Calculated properties

We ran PBEsol on a neutral missing H atom in Ca5Sn3H (Fmmm) (36-atom cell, chemical potentials of the pure elements) and found that its ΔE_f is 0.8 eV.

We ran HSE06 on neutral antisite Pt on the Al sublattice (next to 6 Al, 4 Cu and 2 Pt) in Pt3Cu2Al3 (P4mm) (32-atom cell, chemical potentials of the pure elements) (remark: doubtful: it includes the strain energy of another functional's geometry) and found that its ΔE_f is -1.3 eV.

We ran mBEEF on a neutral Ti vacancy in Ca2TiIr3 (P63/mmc) (36-atom cell, from the pure elements) (remark: doubtful: it includes the strain energy of another functional's geometry) and found that its ΔE_f is 3.5 eV.

We ran revTPSS on a neutral missing Ga atom (site 2 of 3) in Ga3AlN4 (R3m) (32-atom cell, chemical potentials of the pure elements) (remark: doubtful: it includes the strain energy of another functional's geometry) and found that its ΔE_f is 6.9 eV.

We ran SevenNet-l3i5 (machine-learned potential) on a neutral missing Ni atom (next to 4 Co, 2 Cu and 6 Ni) in Co5Ni3Cu2 (Pm) (40-atom cell, chemical potentials of the pure elements) and found that its ΔE_f is 1.5 eV.

We ran PET-OMAD-S (machine-learned potential) on neutral antisite As on the Pd sublattice (11-fold site) in ZrPd5As (P4/mmm) (28-atom cell, chemical potentials of the pure elements) and found that its ΔE_f is 1.5 eV.

When a neutral Mg-on-Cu antisite in CaMg2Cu2 (C2/m) (45-atom cell, from the pure elements) is calculated with SevenNet-l3i5 (machine-learned potential), the ΔE_f is 0.7 eV.

We ran HSE06 on a neutral native Ru interstitial in RuNiAl12 (Amm2) (28-atom cell, chemical potentials of the pure elements) (remark: doubtful: it includes the strain energy of another functional's geometry) and found that its ΔE_f is -0.7 eV.

We ran BLYP on a neutral missing B atom in BaGa2B2O7 (Cmcm) (24-atom cell, chemical potentials of the pure elements) (remark: doubtful: it includes the strain energy of another functional's geometry) and found that its ΔE_f is 10.3 eV.

When neutral antisite Rh on the Ga sublattice in Rh3PtGa2 (P2/m) (24-atom cell, chemical potentials of the pure elements) is calculated with OFR2 (remark: doubtful: it includes the strain energy of another functional's geometry), the ΔE_f is 1.8 eV.

When a neutral missing Zn atom (site 2 of 3) in HgZn3Te4 (Pm) (32-atom cell, chemical potentials of the pure elements) is calculated with r²SCAN, the ΔE_f is 2.4 eV.

When a neutral missing La atom in LaPd6Bi (P4/mmm) (32-atom cell, chemical potentials of the pure elements) is calculated with PET-OMAD-S (machine-learned potential), the ΔE_f is 4.1 eV.

We ran r²SCAN on neutral antisite Se on the S sublattice in Cd2Hg2SSe3 (R3m) (32-atom cell, chemical potentials of the pure elements) and found that its ΔE_f is 0.0 eV.

When a neutral Zn vacancy (site 4 of 5) in MgZn5S3Te3 (P3m1) (36-atom cell, from the pure elements) is calculated with r2SCAN+D4, the ΔE_f is 2.3 eV.

When neutral antisite Zr on the Ta sublattice (site 3 of 5) in Zr3Ta5C8 (Cm) (48-atom cell, chemical potentials of the pure elements) is calculated with PBEsol, the ΔE_f is -0.5 eV.

We ran PBEsol on neutral antisite Cu on the In sublattice in AgCu3In (P-1) (30-atom cell, chemical potentials of the pure elements) and found that its ΔE_f is 0.4 eV.